First-principles data

Q: What does PBEsol give for monoclinic TaMnO2S2 (#6) (pressure: 8 GPa)?
A: The unit-cell edge length a is 5.003 Å, the cell parameter along the b axis is 3.064 Å, the c lattice constant is 5.217 Å, the D_calc is 6.894 g/cc, the mean nearest-neighbour (NN) spacing is 2.049 Å and the average nearest-neighbor distance at the 3-coordinate Ta site is 1.972 Å.

Q: What does PBEsol give for trigonal GaAlCu2O4 (#164) (remark: without LO-TO splitting)?
A: The highest optical phonon frequency at Γ is 775 cm^-1.

Q: What does SevenNet-l3i5 (machine-learned potential) give for orthorhombic CrGeO4 (#65) (remark: without LO-TO splitting)?
A: The highest optical phonon frequency at Γ is 717 cm^-1.

Task: estimate the PBEsol result for tetragonal Co9NbTaTi (#99).
Answer: mean density of states in a window of roughly ±0.4 eV centred on EF 1.204 states/eV per atom

Task: estimate the PBEsol+D3(BJ) result for rhombohedral BiAg3O3 (#161) (remark: doubtful: it includes the strain energy of another functional's geometry).
Answer: formation energy per atom -0.38 eV/atom

Task: estimate the PBE result for a freestanding sheet of ScBiSnTe4 (remark: doubtful).
Answer: valence band maximum below the vacuum level 4.54 eV

Q: What does PET-OMAD-S (machine-learned potential) give for tetragonal HfGeN2 (#123)?
A: The cell volume per atom is 11.5 Å³/atom.

Task: estimate the PBE result for orthorhombic Ti2ZrWSi8 (#38).
Answer: mean density of states in a window of roughly ±0.4 eV centred on EF 0.409 states/eV per atom

Q: What does HSE06@PBE give for a sheet of CdInAlSe4?
A: The electron affinity χ is 4.33 eV.

Task: estimate the GW (G₀W₀@PBE) result for orthorhombic ordered Sn0.5Ge0.5Se (#26) (+2% strain applied along the [100] axis).
Answer: computed band gap Eg 0.93 eV

Q: What does PBEsol give for NiAs-type TiSb (#194) (+1% strain applied along the [0001] axis)?
A: The average strain perpendicular to the loading direction is -0.451 %.

Q: What does r²SCAN give for GeSi6C6Sn (R3m)?
A: The mean density of states in a window of roughly ±0.4 eV centred on EF is 0.117 states/eV per atom.

Task: estimate the PET-OMat-S (machine-learned potential) result for ZrNbW2N4 (Pmm2).
Answer: modulus of rigidity (Hill average) 168.7 GPa, polycrystalline Young's modulus (Hill) 432.5 GPa, ν (Hill average) 0.282, isotropic aggregate VP 6.890 km s⁻¹, transverse acoustic velocity vT in polycrystalline form 3.797 km s⁻¹ and elastic-constant Debye temperature TD 570.3 K

Task: estimate the PBE result for orthorhombic VTi (#65) (lattice fixed to that of TiNb).
Answer: mean nearest-neighbour (NN) spacing 2.834 Å and average nearest-neighbor distance at the 8-coordinate V site 2.836 Å

Q: What does LDA give for monoclinic MoW3S2Se6 (#6) (+1.5% strain applied along the [010] axis)?
A: The cell volume per atom is 19.4 Å³/atom.

Task: estimate the r2SCAN+rVV10 result for rhombohedral In2NSb (#166).
Answer: computed band gap Eg 0.00 eV